First-principles data

Compound & System & Theory & Remark & s-like net spin within the atom's PAW radius [electrons] \\
\hline
InGaZnO$_{4}$ (amorphous, low density, 5.24 g/cm³) & H atom (neighbours Zn at 1.77 Å (which has 4 O), In at 2.38 Å (5 O); nearest O at 2.29 and 2.43 Å) with the most spin in its sphere at interstitial H (charge 0; as H on metal; nearest metals Zn at 1.8 Å, In at 2.4 Å, Zn at 2.6 Å, In at 2.7 Å and Zn at 2.8 Å) & HSE06 on r2SCAN geometries & a learned potential made the glass; the structure isn't a minimum in HSE06; this form is never the stable one in HSE06 & 0.236 \\